First-principles data

W(NtBu)2(NMe2)2 adsorbed on β-Si3N4(0001) with 6.0 NH2 and 6.0 NH per nm² (coverage 0.67 per nm², intact) was studied in RPBE-D3//r2SCAN+rVV10 (remark: not checked against measurements), where its Ead (negative values indicate attraction to the surface) equals -0.87 eV.
the gas-phase reaction InEt2(hmds) → InEt(hmds) + Et (hmds: bis(trimethylsilyl)amido) was studied in PBE0-D3(BJ) (remark: not checked against measurements), where its ΔH_diss(298 K) of the bond equals 230.2 kJ/mol and its entropy of reaction at 298 K and 1 bar equals 197 J/(mol K).